Compound & Space group & System & Functional & Remark & Result \\
\hline
gaseous MoMe(CO) & - & name: carbonyl(methyl)molybdenum & B2GP-PLYP-D3(BJ)//ωB97X-D3(BJ) & - & electronic energy gap (quartet minus sextet) 0.29 eV \\
zinc-blende InP & F-43m & Ta on In's site, neutral, 2 unpaired electrons, 1e20 defects/cm³ & PBEsol (partly with r2SCAN force constants) + T-matrix and Boltzmann transport & the same calculation in r2SCAN missed its lab check; leaves out scattering by the defect's spin or reorientation; from a small supercell, whose images affect the defect strongly & mean phonon-defect scattering rate at 0.5 THz (force-constant perturbation only) 0.023 ns⁻¹; mean phonon-defect scattering rate at 1 THz (force-constant perturbation only) 0.71 ns⁻¹; mean phonon-defect scattering rate at 1.5 THz (force-constant perturbation only) 14 ns⁻¹; mean phonon-defect scattering rate at 2 THz (force-constant perturbation only) 41 ns⁻¹; mean phonon-defect scattering rate at 3 THz (force-constant perturbation only) 1.6 ns⁻¹ \\
single Al vacancy at the mixed Al/Hf-terminated HfAl(001) surface (CrB type) & - & ideal bulk termination & PBEsol + transition-state theory with r2SCAN vibrations & the same calculation in r2SCAN missed its lab check on pure metals' adatoms; this ideal face wouldn't be stable in equilibrium & lg D_defect (D in cm²/s, 300 °C, along [100]) -8.0; base-10 logarithm of the surface mass-transport coefficient δD in cm³ s⁻¹ in the [100] direction at 100 °C, stoichiometric material -31.1; base-10 logarithm of the surface mass-transport coefficient δD in cm³ s⁻¹ in the [100] direction at 300 °C, stoichiometric material -23.8; base-10 logarithm of the surface mass-transport coefficient δD in cm³ s⁻¹ in the [100] direction at 400 °C, stoichiometric material -21.8 \\
(001)-oriented SrTiO3/SrSnO3 perovskite superlattice & - & stacking: 1/1 cation planes, applied stress: none, space group: P1 & r2SCAN+rVV10 & not checked against measurements; its symmetry isn't settled & avg. bond distance for Sr 2.725 angstrom; shortest Sr–X bond (X = any bonded atom) 2.514 angstrom; Sr-site ECoN 10.2; largest deviation of Sr from its ideal lattice site 0.12 angstrom; avg. bond distance for Ti 1.955 angstrom; shortest Ti–X bond (X = any bonded atom) 1.907 angstrom \\
alpha-Al2O3 & R-3c & Zn on Al's site, charge -1 & DFT (PBEsol) & - & smallest eigenvalue of the on-site force-constant matrix of Zn 8.8 eV/Å²; on-site force constant of Zn along the intermediate principal axis 16.2 eV/Å²; on-site IFC of Zn (stiffest axis) 16.2 eV/Å² \\
surface decomposition of SiF2I* to SiF2* + I* on the Si termination of CoSi2(111) & - & - & harmonic transition-state theory on rev-vdW-DF2 & this method missed its lab check on barriers & decadic logarithm of the forward rate coefficient in s⁻¹ at 200 °C 11.9; decadic logarithm of the forward rate coefficient in s⁻¹ at 300 °C 12.0; decadic logarithm of the forward rate coefficient in s⁻¹ at 400 °C 12.0; log10 of the site-normalized backward rate constant in s⁻¹ at unit coverages, 300 °C 9.2 \\
(11-26)[1-100] STGB in hcp Ru & - & - & RPBE & not checked against measurements & W_sep 4.08 J m-2 \\
thermal ALD of Mo on Mo(110) from Mo(PhEt)2, then O2, then H2 & - & doses: 10 Pa for 2 s then 100 Pa for 10 s then 100 Pa for 10 s, with 5 s purges, PhEt: ethylbenzene & a mean-field microkinetic model on optB88-vdW//rev-vdW-DF2 (worse than guessing on published processes) & this model missed its lab check; the model has no sink for the precursor's carbon, so any that stays limits growth; saturation is unsure, as dense layers rebuild the surface; no growth of Mo, with solid MoO2 favoured; that may be false, as this functional puts deposition too far uphill & net growth per cycle (GPC) of Mo at 100 °C 0.00 atoms/nm² \\
gaseous IrCp(CO)2 & - & partial pressure 10 Pa in 100 Pa of N2 & unimolecular rate theory on ωB97M-V//PBE0-D3(BJ) & this method missed its lab check on main-group rates; the fastest channel needs a change of spin, so may be far slower; a ground state's spin is unsure & lg(k_upper / s⁻¹) at 100 °C, one-step unimolecular decomposition, sum over channels -19.3; lg(k_upper / s⁻¹) at 200 °C, one-step unimolecular decomposition, sum over channels -11.3; lg(k_upper / s⁻¹) at 300 °C, one-step unimolecular decomposition, sum over channels -6.1; lg(k_upper / s⁻¹) at 400 °C, one-step unimolecular decomposition, sum over channels -2.4; temperature at which the upper bound on the total single-step unimolecular decomposition rate constant reaches 0.01 s⁻¹ 415 °C \\
a-InGaZnO4 (low density, 4.75 g/cc) & - & In atom (with a share of the trapped electrons; neighbours O at 2.10, 2.14, 2.33 and 2.48 Å; nearest metal Zn at 2.66 Å; 2.98 Å from the defect) at interstitial H (charge -1; as a hydroxyl; nearest metals Zn at 2.5 Å, In at 2.6 Å, Zn at 2.6 Å, In at 3.0 Å and Zn at 3.0 Å) & DFT (r2SCAN) & a learned potential made the glass; it may ionize in a larger cell; metals trap two of the electrons, and in HSE06 such forms are almost never as stable as charge +1 & increase in s-electron count within the atomic sphere relative to the same atom without the defect 0.21 \\
dangling bond of N3≡Ga• type near the GaN(1-100)/SiO2 interface & - & 0.7 Å into the GaN from interface 1, total charge 0, reaction: Ga• + H2 → Ga-H + H & HISS & one path at one site in one model; not checked against measurements & relative energy of the initial state (zero: separated neutral dangling bond and H2 gas molecule) 0.39 eV; ΔE_rxn (separated reactants → separated products) 1.07 eV \\
Rh(hfac)(CO) adsorbed on Rh(111) & - & hfac: hexafluoroacetylacetonate & rev-vdW-DF2 & - & shortest adsorbate-surface Rh-Rh bond length 2.45 angstrom; minimum bond length from adsorbed-species carbon to surface rhodium 2.04 angstrom; minimum bond length from adsorbed-species oxygen to surface rhodium 2.27 angstrom; Rh–C bond length in the adsorbate 1.96 angstrom; maximum C–O bond distance in the adsorbate 1.39 angstrom; maximum Rh–O bond distance in the adsorbate 2.13 angstrom \\